{"formula": "BLaSi2Tc2", "sg": "P4/mmm", "xc": "PBEsol, quasi-harmonic to first order", "mean linear thermal expansion at 300 K by PBEsol [10⁻⁶/K]": 6.9, "mean linear thermal expansion from 300 to 1000 K by PBEsol [10⁻⁶/K]": 7.7, "mean Grüneisen parameter at 300 K by PBEsol": 1.50, "thermal pressure coefficient at 300 K by PBEsol [MPa/K]": 3.38}
{"formula": "AgBi2NaS4", "sg": "C2/m", "xc": "PBEsol, quasi-harmonic to first order", "mean linear thermal expansion at 300 K by PBEsol [10⁻⁶/K]": 24.1, "mean Grüneisen parameter at 300 K by PBEsol": 2.22, "thermal pressure coefficient at 300 K by PBEsol [MPa/K]": 3.93}
{"formula": "CSi3Ti5", "sg": "P63/mcm", "xc": "PBEsol, quasi-harmonic to first order", "mean linear thermal expansion at 300 K by PBEsol [10⁻⁶/K]": 8.0, "mean linear thermal expansion from 300 to 1000 K by PBEsol [10⁻⁶/K]": 9.1, "mean Grüneisen parameter at 300 K by PBEsol": 1.48, "thermal pressure coefficient at 300 K by PBEsol [MPa/K]": 3.83}
{"formula": "BaFOsP", "sg": "P4/nmm", "xc": "PBEsol, quasi-harmonic to first order", "mean linear thermal expansion at 300 K by PBEsol [10⁻⁶/K]": 9.8, "mean linear thermal expansion from 300 to 1000 K by PBEsol [10⁻⁶/K]": 10.4, "mean Grüneisen parameter at 300 K by PBEsol": 1.33}
{"formula": "As2Lu3Pd3Sb", "sg": "P-62m", "xc": "PBEsol, quasi-harmonic to first order", "mean linear thermal expansion at 300 K by PBEsol [10⁻⁶/K]": 12.9, "mean linear thermal expansion from 300 to 1000 K by PBEsol [10⁻⁶/K]": 13.2, "mean Grüneisen parameter at 300 K by PBEsol": 2.14, "thermal pressure coefficient at 300 K by PBEsol [MPa/K]": 4.59}
{"formula": "Br3Li2Pr", "sg": "R3m", "xc": "PBEsol, quasi-harmonic to first order", "mean linear thermal expansion at 300 K by PBEsol [10⁻⁶/K]": 32.2, "mean Grüneisen parameter at 300 K by PBEsol": 1.93}
{"formula": "B2C2Tb", "sg": "P4/mbm", "xc": "PBEsol, quasi-harmonic to first order", "mean linear thermal expansion at 300 K by PBEsol [10⁻⁶/K]": 6.3, "mean linear thermal expansion from 300 to 1000 K by PBEsol [10⁻⁶/K]": 7.9, "mean Grüneisen parameter at 300 K by PBEsol": 1.29, "thermal pressure coefficient at 300 K by PBEsol [MPa/K]": 3.06}
{"formula": "B6GdMn2", "sg": "Immm", "xc": "PBEsol, quasi-harmonic to first order", "mean linear thermal expansion at 300 K by PBEsol [10⁻⁶/K]": 5.5, "mean linear thermal expansion from 300 to 1000 K by PBEsol [10⁻⁶/K]": 7.4, "mean Grüneisen parameter at 300 K by PBEsol": 1.23, "thermal pressure coefficient at 300 K by PBEsol [MPa/K]": 3.77}
{"formula": "BSc3Sn", "sg": "Pm-3m", "xc": "PBEsol, quasi-harmonic to first order", "mean linear thermal expansion at 300 K by PBEsol [10⁻⁶/K]": 9.1, "mean linear thermal expansion from 300 to 1000 K by PBEsol [10⁻⁶/K]": 9.9, "mean Grüneisen parameter at 300 K by PBEsol": 1.28}
{"formula": "SmCu2Ge2", "sg": "I4/mmm", "xc": "PBEsol, quasi-harmonic to first order", "mean linear thermal expansion at 300 K by PBEsol [10⁻⁶/K]": 13.5, "mean linear thermal expansion from 300 to 1000 K by PBEsol [10⁻⁶/K]": 14.1, "mean Grüneisen parameter at 300 K by PBEsol": 1.90, "thermal pressure coefficient at 300 K by PBEsol [MPa/K]": 4.50}
{"formula": "Ti2WAl", "sg": "Fm-3m", "xc": "PBEsol, quasi-harmonic to first order", "mean linear thermal expansion at 300 K by PBEsol [10⁻⁶/K]": 7.0, "mean linear thermal expansion from 300 to 1000 K by PBEsol [10⁻⁶/K]": 7.6, "mean Grüneisen parameter at 300 K by PBEsol": 1.42}
{"formula": "LiBaBi", "sg": "Pnma", "xc": "PBEsol, quasi-harmonic to first order", "mean linear thermal expansion at 300 K by PBEsol [10⁻⁶/K]": 21.6, "mean Grüneisen parameter at 300 K by PBEsol": 1.46, "thermal pressure coefficient at 300 K by PBEsol [MPa/K]": 1.84}
{"formula": "Al5CuMo2", "sg": "P-4m2", "xc": "PBEsol, quasi-harmonic to first order", "mean linear thermal expansion at 300 K by PBEsol [10⁻⁶/K]": 8.9, "mean linear thermal expansion from 300 to 1000 K by PBEsol [10⁻⁶/K]": 9.8, "mean Grüneisen parameter at 300 K by PBEsol": 1.61, "thermal pressure coefficient at 300 K by PBEsol [MPa/K]": 4.06}
{"formula": "H4Ni4Sc", "sg": "I4/m", "xc": "PBEsol, quasi-harmonic to first order", "mean linear thermal expansion at 300 K by PBEsol [10⁻⁶/K]": 14.8, "mean linear thermal expansion from 300 to 1000 K by PBEsol [10⁻⁶/K]": 18.5, "mean Grüneisen parameter at 300 K by PBEsol": 1.99}
{"formula": "BEr2Pd6", "sg": "Fm-3m", "xc": "PBEsol, quasi-harmonic to first order", "mean linear thermal expansion at 300 K by PBEsol [10⁻⁶/K]": 10.3, "mean linear thermal expansion from 300 to 1000 K by PBEsol [10⁻⁶/K]": 10.8, "mean Grüneisen parameter at 300 K by PBEsol": 1.95, "thermal pressure coefficient at 300 K by PBEsol [MPa/K]": 4.90}
{"formula": "Al3B4V", "sg": "R-3m", "xc": "PBEsol, quasi-harmonic to first order", "mean linear thermal expansion at 300 K by PBEsol [10⁻⁶/K]": 11.7, "mean linear thermal expansion from 300 to 1000 K by PBEsol [10⁻⁶/K]": 14.0, "mean Grüneisen parameter at 300 K by PBEsol": 1.83}
{"formula": "MgS2", "sg": "Pa-3", "xc": "PBEsol, quasi-harmonic to first order", "mean linear thermal expansion at 300 K by PBEsol [10⁻⁶/K]": 11.3, "mean linear thermal expansion from 300 to 1000 K by PBEsol [10⁻⁶/K]": 12.5, "mean Grüneisen parameter at 300 K by PBEsol": 1.11, "thermal pressure coefficient at 300 K by PBEsol [MPa/K]": 2.17}
{"formula": "ScSn2Zr5", "sg": "I4/mmm", "xc": "PBEsol, quasi-harmonic to first order", "mean linear thermal expansion at 300 K by PBEsol [10⁻⁶/K]": 9.3, "mean linear thermal expansion from 300 to 1000 K by PBEsol [10⁻⁶/K]": 9.8, "mean Grüneisen parameter at 300 K by PBEsol": 1.48, "thermal pressure coefficient at 300 K by PBEsol [MPa/K]": 2.83}
{"formula": "BaKOs4P4", "sg": "Cmmm", "xc": "PBEsol, quasi-harmonic to first order", "mean linear thermal expansion at 300 K by PBEsol [10⁻⁶/K]": 10.4, "mean linear thermal expansion from 300 to 1000 K by PBEsol [10⁻⁶/K]": 11.0, "mean Grüneisen parameter at 300 K by PBEsol": 1.16}
{"formula": "Mg3Ir4Ge", "sg": "Im-3m", "xc": "PBEsol, quasi-harmonic to first order", "mean linear thermal expansion at 300 K by PBEsol [10⁻⁶/K]": 10.2, "mean linear thermal expansion from 300 to 1000 K by PBEsol [10⁻⁶/K]": 10.9, "mean Grüneisen parameter at 300 K by PBEsol": 2.12, "thermal pressure coefficient at 300 K by PBEsol [MPa/K]": 5.67}
{"formula": "perovskite CaPdH3", "sg": "Pm-3m", "xc": "PBEsol, quasi-harmonic to first order", "mean linear thermal expansion at 300 K by PBEsol [10⁻⁶/K]": 11.3, "mean linear thermal expansion from 300 to 1000 K by PBEsol [10⁻⁶/K]": 15.3, "mean Grüneisen parameter at 300 K by PBEsol": 1.27}
{"formula": "Bi2CdSr", "sg": "I4/mmm", "xc": "PBEsol, quasi-harmonic to first order", "mean linear thermal expansion at 300 K by PBEsol [10⁻⁶/K]": 19.5, "mean Grüneisen parameter at 300 K by PBEsol": 1.40}
{"formula": "Br2ILi2Pr", "sg": "R3m", "xc": "PBEsol, quasi-harmonic to first order", "mean linear thermal expansion at 300 K by PBEsol [10⁻⁶/K]": 33.1, "mean Grüneisen parameter at 300 K by PBEsol": 2.00}
{"formula": "Au5Hg2MgPr2", "sg": "R-3m", "xc": "PBEsol, quasi-harmonic to first order", "mean linear thermal expansion at 300 K by PBEsol [10⁻⁶/K]": 18.6, "mean Grüneisen parameter at 300 K by PBEsol": 2.71, "thermal pressure coefficient at 300 K by PBEsol [MPa/K]": 5.16}